DFT results

r2SCAN meta-GGA predicts that double perovskite Ca2AlTaO6 has a bulk modulus of 192 GPa.
r2SCAN meta-GGA predicts that KCu2VSe4 in Ama2, orthorhombic has a mean Bader charge (K) of 0.87 e, a mean Bader charge (Cu) of 0.38 e, a mean Bader charge (V) of 1.38 e and a mean Bader charge (Se) of -0.75 e.
r2SCAN meta-GGA predicts that LaPdAuSi2 in I-4m2, tetragonal has a nearest neighbours (Si–Si) of 2.38 Å, a nearest neighbours (Au–Si) of 2.54 Å, a nearest neighbours (Pd–Si) of 2.54 Å and a nearest neighbours (La–Si) of 3.28 Å.
HSE06 hybrid DFT gives LuO(NO3) in Aem2, orthorhombic a theoretical least direct gap of 4.62 eV and a theoretical band gap with spin-orbit coupling of 4.42 eV.
r2SCAN+rVV10 predicts that CrW2Se4S2 in Pc, monoclinic has an energy of formation of -0.6 eV/atom.
r2SCAN+U+rVV10 gives W2NCl8 in P-1, triclinic a mean Bader charge (W) of 2.46 e, a mean Bader charge (N) of -1.06 e and a mean Bader charge (Cl) of -0.48 e.
r2SCAN+rVV10 gives KDyMgBr6 in P-31c, trigonal a nearest neighbours (Mg–Br) of 2.68 Å, a nearest neighbours (Dy–Br) of 2.79 Å and a nearest neighbours (K–Br) of 3.22 Å.
r2SCAN meta-GGA gives Mg3In4Ga in I4/mmm, tetragonal a states at the Fermi level of 0.40 per eV per atom.
r2SCAN meta-GGA predicts that UFe8Al4 in I4/mmm, tetragonal (remark: metallic, and in good metals electrons carry most of the heat) has a bulk over shear modulus of 1.95, a longitudinal sound speed of 5.34 km/s, a transverse sound speed of 2.95 km/s, a mean sound speed of 3.28 km/s, a Debye temperature of 407 K and a minimum lattice thermal conductivity of 1.1 W/(m K).
r2SCAN meta-GGA predicts that Pd12Zn3As in P4/mmm, tetragonal has an interband ε2 (0.5 eV) of 97, an interband ε2 (0.75 eV) of 59, an interband ε2 (1 eV) of 41, an interband ε2 (1.25 eV) of 38, an interband ε2 (1.5 eV) of 28 and an interband ε2 (2 eV) of 23.
r2SCAN meta-GGA predicts that BaSnTeO6 in P-31c, trigonal has a bulk over shear modulus of 2.27, a longitudinal sound speed of 5.18 km/s, a transverse sound speed of 2.73 km/s, a mean sound speed of 3.05 km/s, a Debye temperature of 361 K and a minimum lattice thermal conductivity of 0.94 W/(m K).
r2SCAN+rVV10 predicts that HgGeS in P3m1, trigonal has a distance to the next valence band of 1.42 eV.
r2SCAN meta-GGA predicts that CuZn3O(PO4)2 in C2/m, monoclinic has a largest spin moment within a sphere of 0.72 μB.
r2SCAN meta-GGA predicts that ScNi2Cu3 in P6/mmm has a quadrupole coupling size (Ni) of 2.11 MHz, a highest NQR line (Ni) of 1.06 MHz, a field gradient Vzz (Cu) of 4.41 ×10²¹ V/m², a field gradient's asymmetry (Cu) of 0.87, a quadrupole coupling size (Cu) of 23.4 MHz and a highest NQR line (Cu) of 13.1 MHz.
r2SCAN+rVV10 predicts that CdAlSbPo in R3m has a nearest neighbours (Al–Sb) of 2.71 Å, a nearest neighbours (Al–Po) of 2.74 Å and a nearest neighbours (Cd–Sb) of 2.77 Å.
r2SCAN meta-GGA gives Sc6Co5Ru in Immm, orthorhombic a plasma frequency of 2.61 eV, a rms Fermi velocity of 4.04 ×10⁵ m/s, a resistivity times mean free path of 30.5 ×10⁻¹⁶ Ω m², a lowest plasma frequency of 2.11 eV, a highest plasma frequency of 3.00 eV and a resistivity times mean free path along best axis of 23.4 ×10⁻¹⁶ Ω m².
r2SCAN+rVV10 gives CoPt3O8 in R-3m a gap slope with pressure of -8.4 meV/GPa, a theoretical gap slope with log volume of 0.45 eV, a theoretical least direct gap slope with log volume of 0.47 eV, a log moment slope with log volume of 0.37 and a hydrostatic bulk modulus of 53.7 GPa.
GW (G₀W₀@r2SCAN) predicts that YSc3O6 in Ia-3 has a theoretical least direct gap of 6.31 eV, a quasiparticle weight at valence top of 0.77, a quasiparticle weight at conduction bottom of 0.80, a theoretical band gap with spin-orbit coupling of 6.25 eV and a theoretical least direct gap with spin-orbit coupling of 6.30 eV.
r2SCAN meta-GGA gives Sr6Ag2Ga in Fmmm, orthorhombic a reflectance (450 nm) of 41 %, a reflectance (550 nm) of 71 %, a reflectance (633 nm) of 70 % and a reflectance (650 nm) of 69 %.
HSE06 hybrid DFT gives Sr2MnMoO6 in P1 a theoretical least direct gap of 1.24 eV.
r2SCAN meta-GGA predicts that CaAuZn3 in I4mm, tetragonal (remark: metallic, and in good metals electrons carry most of the heat) has an electronic thermal conductivity by Wiedemann Franz at 300 K (PBEsol) of 51 W/(m K), a bulk over shear modulus of 3.86, a longitudinal sound speed of 3.55 km/s, a transverse sound speed of 1.56 km/s, a mean sound speed of 1.76 km/s, a Debye temperature of 196 K and a minimum lattice thermal conductivity of 0.52 W/(m K).
r2SCAN+U+rVV10 gives CoH10As4O16 in P-1 a mean Bader basin volume (Co) of 9.2 Å³, a mean Bader basin volume (H) of 1.5 Å³, a mean Bader basin volume (As) of 7.8 Å³ and a mean Bader basin volume (O) of 16.3 Å³.
r2SCAN meta-GGA gives Ti2Rh5Ge in Pbam a unscreened plasma energy of free electrons of 2.63 eV, a least unscreened plasma energy over polarisations of 1.97 eV, a lowest plasmon of 22.44 eV, a sunlight absorbed by an opaque piece of 42 %, a daylight through a 10 nm film of 11 % and a width of hyperbolic range of 0.00 eV.
r2SCAN+rVV10 predicts that AlPoAt in P21/c has an energy of formation of -0.4 eV/atom.